* alpha-quartz SiO₂, N_O-Cuᵢ complex, charge +2, spin 1, about C1 symmetry, nucleus: Cu with 1 N at 1.85 Å and 2 O at 1.91 to 2.21 Å, part of the defect, 1.85 Å from the atom with the most spin: DD-PBE0 on HSE06 geometries (remark: transition-metal guests' couplings missed their lab check; much of the isotropic part may be the PAW potential's error; the orbital term is left out, and may be large) Fermi contact contribution to the ⁶³Cu hyperfine coupling 167 MHz